Simulation summary

crystal	space group	case	method	remark	formation energy [eV]
Y3Zn2Al7	R-3m	neutral Y-site vacancy (V_Y) (20-fold site), 48-atom cell, from the pure elements	SOGGA	doubtful: it includes the strain energy of another functional's geometry	3.11
ScNi7	P-6m2	neutral Ni-site vacancy (V_Ni) (site 2 of 3), 24-atom cell, Sc-rich	rMS-RPBEl	doubtful: it includes the strain energy of another functional's geometry	0.90
In6N4PAs	P3m1	neutral In-site vacancy (V_In) (site 3 of 6), 36-atom cell, from the pure elements	MS1	doubtful: it includes the strain energy of another functional's geometry	0.19
Ta13Nb3	Amm2	neutral Ta vacancy (site 5 of 7), 32-atom cell, Nb-rich	DFT-r2SCAN	-	2.93
ordered CdSe0.8Te0.2	I-4	neutral interstitial Te (Te_i), 30-atom cell, from the pure elements	SevenNet-0+D3(BJ) (machine-learned potential)	-	1.46
Rh3Pt5	I4/mmm	neutral Pt-site vacancy (V_Pt) (next to 6 Pt and 6 Rh), 32-atom cell, Rh-rich	DFT-r2SCAN	-	1.13
ordered Zr3In0.75Ga0.25	P4/mmm	neutral In-site vacancy (V_In) (site 1 of 2), 32-atom cell, from the pure elements	DFT-HSE06	doubtful: it includes the strain energy of another functional's geometry	4.08
ZrMnPt2	P4/mmm	neutral Pt-site vacancy (V_Pt), 32-atom cell, from the pure elements	DFT-PBEsol	-	2.99